Calculated properties

DD-r2SCAN gives Ta_{Hf} in monoclinic hafnium(IV) oxide (N↑ − N↓ equivalent to 1 μB at q = 0 and 2 μB at q = -1) an ε(0/1−) − Ev of 5.59 eV and an Ec − ε(0/1−) of 0.99 eV.
HISS gives Coᵢ in 4H-carborundum (N↑ − N↓ equivalent to 1 μB at q = 0 and 0 μB at q = -1) (remark: one charge is never the lowest (negative U); this method missed its lab check) an ε(0/1−) − Ev of 2.57 eV and an Ec − ε(0/1−) of 1.11 eV.
rev-vdW-DF2 predicts that a single P atom adsorbed on a suspended 2H-MoS₂ monolayer (remark: the same atoms are lower as another defect; such values missed their lab check) has an ε(1+/0) − Ev of 0.22 eV, an Ec − ε(1+/0) of 1.51 eV, a (+1/0) transition level referenced to vacuum of -5.94 eV, an ε(0/1−) − Ev of 1.47 eV, an Ec − ε(0/1−) of 0.26 eV and a (0/-1) transition level referenced to vacuum of -4.69 eV.
r2SCAN predicts that Ga_{Si} in beta-trisilicon tetranitride (P6₃/m) (ground-state structure at each charge state q) (remark: not checked against measurements) has an ε(0/1−) − Ev of 0.21 eV, a dε(0/-1)/dP, referenced to the VBM of 0 meV/GPa and a d(EC − ET)/dp, 0/-1 level of 14 meV/GPa.